r2SCAN+rVV10 with PBEsol's Born charges and ε∞ run on anatase TiO2, (112) film at +0.5% biaxial strain, space group C2/c, the ideal anatase cell's axes a ≤ b, single domain at 0 K and fixed strain (remark: this method missed its lab check) finished: effective dielectric constant perpendicular to the film plane over a ±1 MV/cm field range = 49.4, P_ind normal to the film (E = 1 MV/cm) = 4.29 μC/cm², ESD (1 MV/cm, field normal to film) = 2.14 J/cm³